First-principles data

formula	space group	case	theory	electron work function [eV]
MnPd2	Pnma	(001) surface	r²SCAN	4.21
RbNb2O4	#38	(010) face	r²SCAN	3.55